Calculated properties

At the SevenNet-l3i5 (machine-learned potential) level, BaCuSn3 (No. 107) shows a ΔH_f of -0.4 eV atom⁻¹.